Simulation summary

We ran LDA on a neutral Al-on-Nb antisite in YNb2Al4 (I4/mmm) (28-atom cell, from the pure elements) (remark: doubtful: it includes the strain energy of another functional's geometry) and found that its defect formation energy is 0.45 eV.